{"compound": "w-boron nitride", "space_group": "P6₃mc", "system": "-2.25% (0001) biaxial strain", "method": "DFT (PBEsol)", "frequency of the lowest Γ-point optical mode (negative values denote imaginary frequencies) [cm^-1]": 472.1}
{"compound": "manganese phosphorus trisulfide (MnPS₃)", "system": "two-dimensional (2D) nanosheet", "method": "DFT (LDA)", "magnetization M [μB/atom]": 0.39}
{"compound": "SnGe₄S₂Se₃", "space_group": "R3m", "method": "r2SCAN+rVV10", "remark": "doubtful", "hole effective mass mh* harmonically averaged over directions [m₀]": 0.177}
{"compound": "ordered Na₀.₆K₀.₄F", "space_group": "R3̄m", "method": "DFT (PBE)", "calculated band-gap energy [eV]": 6.20}
{"compound": "ScIn₃O₆", "space_group": "R3", "system": "in the unit cell of In₃GaO₆", "method": "DFT (LDA)", "calculated band-gap energy [eV]": 2.35}
{"compound": "In₅GaTe₂Se₄", "system": "two-dimensional (2D) nanosheet, biaxial strain ε∥ = -1.5%", "method": "DFT (PBEsol)", "hole effective mass mh* harmonically averaged over directions [m₀]": 0.222, "strain energy per atom [meV per atom]": 4.155, "average in-plane stress (tensile positive) [N/m]": -1.093}
{"compound": "Sr₂PbHf₃O₉", "space_group": "P4/mmm", "method": "DFT (PBE)", "electron effective mass m* [m₀]": 0.83}
{"compound": "InNaO", "space_group": "P4/mmm", "method": "DFT (PBE)", "Debye temperature (elastic) [K]": 332.9}
{"compound": "HfSiCSn", "space_group": "P3m1", "method": "DFT (PBE)", "remark": "doubtful: the cell's symmetry or starting geometry may have kept it from a lower structure", "volume per atom [Å^3/atom]": 19.0}
{"compound": "Cd₄CF₄", "space_group": "I4/mmm", "method": "DFT (PBE)", "ΔHf [eV/atom]": -1.16}
{"compound": "LaSi₂TaO₈", "space_group": "I4̄", "method": "RPBE", "remark": "doubtful: it includes the strain energy of another functional's geometry", "ΔHf [eV/atom]": -2.68}
{"compound": "WTi₂V₂C₅", "space_group": "R3m", "method": "DFT (PBE)", "calculated band-gap energy [eV]": 0.00}